NaAg2AsO4 in I-42m, (100) surface, 7.4 Å film; HISS; E_vac − E_CBM 4.68 eV
InAl2C in P63/mmc, Zn substituting for In, 1 in 8; PET-MAD-S 1.6 (machine-learned potential); ΔE_sub -0.12 eV